Computed values

## InGaZnO4 in the amorphous state, O atom (bonded to 1 In and 2 Ga; 2.66 Å from the defect) at an O vacancy holding two H (charge +2; as one H on metal and a hydroxyl; the missing O was bonded to 1 In, 1 Ga and 1 Zn; nearest metals Zn at 1.9 Å, Ga at 2.0 Å, In at 2.5 Å, Ga at 2.7 Å and Ga at 3.1 Å)
HSE06 on r2SCAN geometries results
remark: such values missed their lab check; a learned potential made the glass
¹⁷O quadrupole coupling C_Q (eQV_zz/h): 5.09 MHz